Simulation summary

Within GGA-PBEsol, the (110) face of cubic Ti3In (No. 225) (9.3-Å-thick slab) (remark: doubtful: the cells may differ in a second way, such as a distortion that only some of them made, so their differences needn't come from the stated change) is found to have a film thickness measured between the outermost atomic centers of 8.015 Å and a closest atom–atom distance of 2.640 Å.
The (010) surface of Rb5H3Cl2 (C2/m) (4.3 Å film) was studied in HSE, where its film thickness measured between the outermost atomic centers equals 3.010 Å and its closest atom–atom distance equals 2.726 Å.
The (11-20) face of rhombohedral CsHSe (No. 160) (11.2-Å-thick slab) was studied in GGA-PBEsol, where its film thickness measured between the outermost atomic centers equals 8.966 Å and its closest atom–atom distance equals 1.484 Å.
The (110) face of orthorhombic CsAlSe2 (No. 40) (11.0-Å-thick slab) was studied in HSE (remark: doubtful: the cells may differ in a second way, such as a distortion that only some of them made, so their differences needn't come from the stated change), where its film thickness measured between the outermost atomic centers equals 10.87 Å.
The (110) surface of HC2N3 (Cmc21) (3.9 Å film) was studied in HSE, where its film thickness measured between the outermost atomic centers equals 2.918 Å and its closest atom–atom distance equals 1.018 Å.
Within HSE, the (010) face of monoclinic Rb2HOBr (No. 11) (8.8-Å-thick slab) is found to have a film thickness measured between the outermost atomic centers of 7.942 Å and a closest atom–atom distance of 0.957 Å.
Within HSE, the (010) face of laurionite-type HPbOI (4.2-Å-thick slab) is found to have a film thickness measured between the outermost atomic centers of 4.154 Å and a closest atom–atom distance of 0.960 Å.
The (11-20) face of trigonal Cs2NaMnH6 (No. 164) (6.2-Å-thick slab) was studied in HSE, where its film thickness measured between the outermost atomic centers equals 4.822 Å and its closest atom–atom distance equals 1.648 Å.